First-principles data

When Sc2ZnSnN4 [Pm] is calculated with HSE12s, the conduction-band effective mass is 0.23 mₑ.